Calculated properties

formula  symmetry  method  TN (without 4f moments) [K]  MFA critical temperature neglecting the 4f magnetic moments [K]  θCW without 4f moments [K]  total magnon bandwidth W_mag [meV]  spin-wave velocity along the fastest direction [km/s]  minimum magnon velocity v_min [km/s]
erbium chromite (ErCrO3)  Pnma  r²SCAN+U  61  86  -89  16  5.4  4.3
Ba2HoCu3O6 (barium holmium copper oxide)  P4/mmm  r²SCAN  218  376  -330  451  140  7.4